{"compound": "Pb₅S₃Se₂", "space_group": "R3̄m", "system": "-3% strain applied along the [0001] axis", "method": "PBEsol", "strain energy per atom [meV atom⁻¹]": 3.717, "uniaxial stress (+ tensile, − compressive) [GPa]": -1.438}
{"compound": "LaLu₃Ag₄O₄", "space_group": "I4mm", "method": "r2SCAN", "mean atomic volume [Å3/atom]": 18}
{"compound": "α-BiBO", "method": "PBE0", "calculated direct band gap [eV]": 6.580}
{"compound": "Mo6RhNi", "space_group": "Pm-3", "method": "MACE-MPA-0 (machine-learned potential)", "polycrystalline shear modulus in the Voigt-Reuss-Hill approximation [GPa]": 86.00, "Hill-averaged Young's modulus [GPa]": 234.0, "C11 [GPa]": 444.1, "C12 [GPa]": 197.1, "C44 [GPa]": 67.26, "Voigt-Reuss-Hill Poisson ratio ν_VRH": 0.360}
{"compound": "Na₃LiSr₂O₄", "space_group": "Cm", "system": "(100) biaxial strain, ε = -2%", "method": "MACE-MPA-0+D3(BJ) (machine-learned potential)", "strain energy per atom [meV atom⁻¹]": 4.634, "average in-plane stress (σxx + σyy)/2 (tensile > 0) [GPa]": -2.624}
{"compound": "KReCl₆", "space_group": "R3̄", "method": "PBEsol", "DOS near EF (about ±0.2 eV) [states/eV per atom]": 0.547, "spin polarization near EF [%]": 99.97, "polycrystalline shear modulus in the Voigt-Reuss-Hill approximation [GPa]": 4.77, "Hill-averaged Young's modulus [GPa]": 12.58, "C11 [GPa]": 14.47, "C12 [GPa]": 7.19}
{"compound": "Ti₃ZnAlIn", "space_group": "I4/mmm", "method": "r²SCAN+SOC", "remark": "doubtful: it includes the strain energy of another functional's geometry", "enthalpy of formation [eV atom⁻¹]": -0.3}
{"compound": "Ga2Sb4N3As3", "space_group": "Pmm2", "system": "on the lattice of Ga2Al4N3As3", "method": "HSE06", "remark": "without LO-TO splitting", "highest phonon wavenumber at q = 0 (without LO–TO splitting) [cm-1]": 722}
{"compound": "CsRb3I8", "space_group": "Cm", "method": "PBEsol", "remark": "doubtful", "ε∞ (isotropic average)": 6.596, "isotropically averaged refractive index n(λ → ∞)": 2.568}
{"compound": "ScInGa₂N₄", "space_group": "P3m1", "system": "at 3 GPa", "method": "PET-OMat-S (machine-learned potential)", "orientation-averaged phonon thermal conductivity at 300 K [W m⁻¹ K⁻¹]": 47.10, "κph(300 K) perpendicular to the c axis [W m⁻¹ K⁻¹]": 58.16, "κL,c(300 K) [W m⁻¹ K⁻¹]": 24.96, "isotopically pure lattice thermal conductivity κ_pure at 300 K, averaged over x, y and z [W m⁻¹ K⁻¹]": 49.01}
{"compound": "NaSiH", "space_group": "P2₁/m", "method": "HSE06", "calculated Eg [eV]": 1.0}
{"compound": "NbFe5", "space_group": "F-43m", "system": "at 6 GPa", "method": "PBEsol+DMFT", "largest lasting magnetic moment of any d shell in the paramagnetic regime [Bohr magnetons]": 2.325, "maximum short-time (τ = 0) d-shell moment [Bohr magnetons]": 2.657}
{"compound": "infinite-layer CaCuO₂", "system": "+1% strain applied along the [100] axis", "method": "HSE06", "mean atomic volume [Å3/atom]": 12}
{"compound": "ScAuC₂", "space_group": "Amm2", "method": "TM", "DOS near EF (about ±0.2 eV) [states/eV per atom]": 0.365, "average band velocity magnitude at EF [10⁵ m/s]": 4.134}
{"compound": "CaInGaTe4", "space_group": "I-4", "method": "TASK", "conduction-band effective mass [m_0]": 0.30}
{"compound": "LiBa₄AuC₂O₁₀", "space_group": "I4̄2m", "method": "r2SCAN", "density [g cm⁻³]": 5.950, "average distance from each atom to its closest neighbor [Å]": 1.856, "lattice parameter a [Å]": 5.838, "lattice parameter c [Å]": 15.35, "avg. NN distance at the Au site (4 neighbors) [Å]": 2.002}